Computed values

crystal; method; remark; barrier to pass through the sheet from where it lands [eV]
isolated Ta atom on suspended defect-free single-layer h-BN, strained 2% biaxially in tension; HSE06+rVV10 on r2SCAN+rVV10 geometries; "not checked against measurements; assumes that the spin changes freely"; 3.80